[transition-state theory on rev-vdW-DF2//r²SCAN+rVV10] pristine W(110), bis(ethylcyclopentadienyl)ruthenium adsorbed on a full inhibitor layer of trimethoxy(propyl)silane (bound by Si(nPr)(OMe)3 → SiC5H13O2* + CH2O* + ½ H2; 2.0 per nm²), 1.48 nm² cell, gas at 10 Pa (remark: not checked against measurements; with estimated vibrations): log10 of the equilibrium fractional coverage by the intact molecule at 250 °C, ignoring reactions = -6.3
[transition-state theory on rev-vdW-DF2//r²SCAN+rVV10] SiOCH model surface of methylated a-SiO₂ (2.8 Si-CH₃/nm², 1.4 OH/nm²), bis(cyclopentadienyl)dimethylhafnium adsorbed, 1.45 nm² cell, gas at 10 Pa (remark: not checked against measurements; one patch of a glass that a learned potential made; the slab may have a lower form): log10 of the equilibrium fractional coverage by the intact molecule at 250 °C, ignoring reactions = -8.5
[transition-state theory on ωB97M-V//r²SCAN+rVV10] a-Al₂O₃ with a surface OH coverage of 7.2 per nm², MoO2Cl2 adsorbed on a full inhibitor layer of hexamethyldisilazane (bound by SiMe3(NHSiMe3) + H* → SiC3H9* + SiC3H11N; 2.7 per nm²), less one molecule per cell,, 1.11 nm² cell, gas at 10 Pa (remark: not checked against measurements; one patch of a glass that a learned potential made; the slab has a lower form; with estimated vibrations): log10 of the equilibrium fractional coverage by the intact molecule at 400 °C, ignoring reactions = -4.3
[transition-state theory on r²SCAN+rVV10] bare Ru(0001), (ethylcyclopentadienyl)(pyrrolyl)ruthenium adsorbed on a full inhibitor layer of aniline (bound by aniline → C6H6N* + ½ H2; 1.9 per nm²), less one molecule per cell,, 1.57 nm² cell, gas at 10 Pa (remark: not checked against measurements; with estimated vibrations): log10 of the equilibrium fractional coverage by the intact molecule at 250 °C, ignoring reactions = 0.0